DFT results

Hg15Cd16WO16Se16 (space group P1, no. 1) by r2SCAN => ρ 7.79 g/cm3, formation energy with respect to competing phases 224 meV atom⁻¹, atomization energy per atom 2.46 eV per atom, total DOS at the Fermi energy 0.05 per eV per atom
BiScTe3 (space group R3m, no. 160) by vdW-DF-cx => formation enthalpy -0.71 eV per atom